Simulation summary

Compound  Symmetry  Case  Method  Remark  Result
Pd2Ni2Zn3  R-3m  (110) surface, 10.5 Å film  PBEsol+DMFT  -  largest lasting moment of a d shell in the paramagnet 0.141 μB; largest instantaneous moment of a d shell 0.938 μB; mass enhancement of the quasiparticles 1.365
FeNbS5  #11  -  PBEsol+DMFT  doubtful: the cell's symmetry or starting geometry may have kept it from a lower structure  largest lasting moment of a d shell in the paramagnet 0.776 μB; largest instantaneous moment of a d shell 1.850 μB; mass enhancement of the quasiparticles 1.756
Al3Cu2Fe3  #71  -  PBEsol+DMFT  -  largest lasting moment of a d shell in the paramagnet 0.964 μB; largest instantaneous moment of a d shell 1.896 μB; mass enhancement of the quasiparticles 2.017
MgSc2Si2  #127  Nb at the Sc position, 1 in 12  PBEsol+DMFT  -  largest lasting moment of a d shell in the paramagnet 0.139 μB; largest instantaneous moment of a d shell 1.787 μB
ILi2NiO6  #146  neutral Li vacancy (6-fold site), 40-atom cell  PBEsol+DMFT  -  largest lasting moment of a d shell in the paramagnet 0.877 μB; largest instantaneous moment of a d shell 1.391 μB
RuCo5Cu2  P-6m2  Au substituting for Cu, 25% Au  PBEsol+DMFT  -  largest lasting moment of a d shell in the paramagnet 1.104 μB; largest instantaneous moment of a d shell 1.723 μB
Hf5Si3  #193  Fe at the Si position, 8.33% Fe  PBEsol+DMFT  -  largest lasting moment of a d shell in the paramagnet 0.884 μB; largest instantaneous moment of a d shell 2.006 μB
Ni2ZrSnO6  R3  neutral Zr-on-Ni antisite (site 1 of 2), 40-atom cell  PBEsol+DMFT  not the ground state  largest lasting moment of a d shell in the paramagnet 1.909 μB; largest instantaneous moment of a d shell 1.940 μB
B6Sc2Ti  #191  -  PBEsol+DMFT  -  largest lasting moment of a d shell in the paramagnet 0.099 μB; largest instantaneous moment of a d shell 1.537 μB; mass enhancement of the quasiparticles 1.040
CoFeTiV  #216  Sc at the Ti position, 1 in 8  PBEsol+DMFT  -  largest lasting moment of a d shell in the paramagnet 0.714 μB; largest instantaneous moment of a d shell 1.972 μB
CaIn4MnS8  #160  -  PBEsol+DMFT  not the ground state  largest lasting moment of a d shell in the paramagnet 4.544 μB; largest instantaneous moment of a d shell 4.584 μB
VRhNiZn  P4mm  (110) surface, 5.7 Å film  PBEsol+DMFT  -  largest lasting moment of a d shell in the paramagnet 0.466 μB; largest instantaneous moment of a d shell 1.992 μB; mass enhancement of the quasiparticles 1.366
Br4FeNa2  #65  Cl at the Br position (5-fold site), 6.25% Cl  PBEsol+DMFT  -  largest lasting moment of a d shell in the paramagnet 3.893 μB; largest instantaneous moment of a d shell 3.907 μB
Fe2NNiZn  #123  -  PBEsol+DMFT  -  largest lasting moment of a d shell in the paramagnet 1.683 μB; largest instantaneous moment of a d shell 2.260 μB
C15 Co2Ta  -  Nb at the Co position, 1 in 16  PBEsol+DMFT  -  largest lasting moment of a d shell in the paramagnet 0.293 μB; largest instantaneous moment of a d shell 1.726 μB
CoCu3  P-6m2  -  PBEsol+DMFT  -  largest lasting moment of a d shell in the paramagnet 0.917 μB; largest instantaneous moment of a d shell 1.618 μB; mass enhancement of the quasiparticles 2.418
V2AuS4  Imm2  -  PBEsol+DMFT  -  largest lasting moment of a d shell in the paramagnet 0.480 μB; largest instantaneous moment of a d shell 1.849 μB; mass enhancement of the quasiparticles 1.539
L12 Fe3Ga  Pm-3m  Zn substituting for Fe, 1 in 24  PBEsol+DMFT  -  largest lasting moment of a d shell in the paramagnet 1.712 μB; largest instantaneous moment of a d shell 2.285 μB
N5V2W3  #187  Sn at the vanadium position, 1 in 8  PBEsol+DMFT  -  largest lasting moment of a d shell in the paramagnet 0.198 μB; largest instantaneous moment of a d shell 1.739 μB
BiCo3La3  #176  -  PBEsol+DMFT  -  largest lasting moment of a d shell in the paramagnet 0.610 μB; largest instantaneous moment of a d shell 1.549 μB; mass enhancement of the quasiparticles 1.847
Ba3CaO9Ru2  #194  neutral native Ca interstitial, 30-atom cell  PBEsol+DMFT  not the ground state; doubtful: the result may owe much to the strain of another method's geometry  largest lasting moment of a d shell in the paramagnet 1.617 μB; largest instantaneous moment of a d shell 2.159 μB
(110)-oriented CoMn3 surface  #225  6.0 Å film  PBEsol+DMFT  -  largest lasting moment of a d shell in the paramagnet 3.818 μB; largest instantaneous moment of a d shell 3.903 μB
MnPd7  #225  -  PBEsol+DMFT  not the ground state  largest lasting moment of a d shell in the paramagnet 4.161 μB; largest instantaneous moment of a d shell 4.231 μB
Mg3VO4  Pm-3m  Cr substituting for V, 1 in 4  PBEsol+DMFT  -  largest lasting moment of a d shell in the paramagnet 3.863 μB; largest instantaneous moment of a d shell 3.909 μB
Cu2Te2O5Cl2  P-4  F substituting for Cl, 1 in 8  PBEsol+DMFT  not the ground state  largest lasting moment of a d shell in the paramagnet 0.881 μB; largest instantaneous moment of a d shell 0.952 μB
B2 CoSi  -  Au at the Co position, 12.5% Au  PBEsol+DMFT  -  largest lasting moment of a d shell in the paramagnet 0.272 μB; largest instantaneous moment of a d shell 1.344 μB
SrNi2Ge2  I4/mmm  -  PBEsol+DMFT  -  largest lasting moment of a d shell in the paramagnet 0.069 μB; largest instantaneous moment of a d shell 0.980 μB; mass enhancement of the quasiparticles 1.210
Fe4P2Zr  #136  neutral Fe vacancy, 28-atom cell  PBEsol+DMFT  -  largest lasting moment of a d shell in the paramagnet 1.233 μB; largest instantaneous moment of a d shell 2.070 μB
MoSTe  #156  I at the S position (site 1 of 3), 1 in 12  PBEsol+DMFT  -  largest lasting moment of a d shell in the paramagnet 0.191 μB; largest instantaneous moment of a d shell 1.775 μB
Heusler MgNi2Sb  -  Ag at the Ni position, 1 in 16  PBEsol+DMFT  -  largest lasting moment of a d shell in the paramagnet 0.051 μB; largest instantaneous moment of a d shell 0.864 μB
Ba3Fe2SnO9  P4/mmm  Zn substituting for Fe, 1 in 4  PBEsol+DMFT  -  largest lasting moment of a d shell in the paramagnet 3.492 μB; largest instantaneous moment of a d shell 3.683 μB
L12 Pd3Ti  -  Ta at the Ti position, 1 in 8  PBEsol+DMFT  -  largest lasting moment of a d shell in the paramagnet 0.310 μB; largest instantaneous moment of a d shell 1.615 μB